First-principles data

- a (101) superlattice of rutile TiO2 and HfO2, 3 and 1 cation planes in turn, stress-free, space group P21/c, the ideal rutile cell's axes: PBEsol on r2SCAN+rVV10 geometries (remark: this method missed its lab check; the rutile cell can't hold a distortion that may lower it) ion-clamped dielectric constant in the a direction 6.51, high-frequency dielectric constant along b 6.62, optical permittivity ε∞ along c 7.56
- 8-formula-unit SrTiO3 perovskite supercell with 4 Nd substituted for Sr and 4 Al for Ti, Cc structure, single quasi-random supercell, no applied stress, pseudo-cubic axes a, b, c from shortest to longest: LDA (remark: the same calculation in PBEsol on the r2SCAN+rVV10 structure missed its lab check) ion-clamped dielectric constant in the a direction 5.16, high-frequency dielectric constant along b 5.29, optical permittivity ε∞ along c 5.29
- 8-formula-unit perovskite CaTiO3 cell containing 2 Gd in place of Ca and 1 vacant Ca site, lowest-energy ordering sampled, stress-free Pm structure, pseudocubic axes labeled so that a ≤ b ≤ c: PBEsol on r2SCAN+rVV10 geometries (remark: this method missed its lab check) ion-clamped dielectric constant in the a direction 6.17, high-frequency dielectric constant along b 6.02, optical permittivity ε∞ along c 6.09
- 8-formula-unit BaTiO3 perovskite supercell with 2 Nd substituted for Ba and 2 Al for Ti, stress-free SQS, one configuration, sp. gr. Cm, pseudocubic c ≥ b ≥ a: PBEsol on r2SCAN+rVV10 geometries (remark: this method missed its lab check) ion-clamped dielectric constant in the a direction 5.97, high-frequency dielectric constant along b 5.83, optical permittivity ε∞ along c 5.83
- perovskite BaZrO3 with 2 La for Ba and 1 Ba vacancy in 8 formula units, lowest arrangement found, stress-free, space group Pm, pseudocubic axes a ≤ b ≤ c: PBEsol (remark: the same calculation in PBEsol on the r2SCAN+rVV10 structure missed its lab check) ion-clamped dielectric constant in the a direction 4.90, high-frequency dielectric constant along b 4.91, optical permittivity ε∞ along c 4.95